1. SiO<sub>2</sub>(101) (α-cristobalite, 4.9 single silanols/nm²), band of the O-H stretch of hydrogen-bonded OH bonded to Si (the higher in wavenumber of 2 such; one mode per cell) at the reacting site after the step O-SiH2I* + H2O → O-SiH2(OH)* + HI (earlier: SiH2I2 binds at O-H and loses I as HI), 1.6 nm² cell: rev-vdW-DF2 (remark: not checked against measurements; the product may have lower forms) infrared intensity (per cell, field normal to the surface) 100 km/mol